- NH3/Cu(100), clean surface, non-dissociative adsorption, θ = 0.99 nm⁻²: r²SCAN+rVV10 min. d(N–Cu), adsorbate N to surface Cu 2.07 Å, largest Δr(N–H) upon adsorption 0.003 Å